DFT results

compound, symmetry, theory, result
Li2ZrSe3, C2/m, r²SCAN, mean Bader basin volume (Li) 3.9 Å³; mean Bader basin volume (Zr) 13.3 Å³; mean Bader basin volume (Se) 34.5 Å³
half-Heusler MgLiAs, -, HSE06, theoretical band gap 1.94 eV
K2MoCl6, C2/m, HSE06, sizes of the largest moments within atomic spheres (Mo) 1.38 μB
hexagonal CuZr3Y3Te2, P-62m, r²SCAN, mean Bader charge (Y) 1.40 e; mean Bader charge (Zr) 0.44 e; mean Bader charge (Cu) -2.07 e; mean Bader charge (Te) -1.73 e